Computed values

We ran r2SCAN+SOC on AgCNS [R3m] (+1.5% [1-100] uniaxial strain) and found that its E(ε) − E(0) is 0.127 meV per atom and its axial stress under uniaxial loading (tensile positive) is 0.123 GPa.

We ran HSE12s on Ti2ZrS2Se4 [P3m1] (in the unit cell of ZrSn2S2Se4) and found that its theoretical direct band gap is 0.968 eV.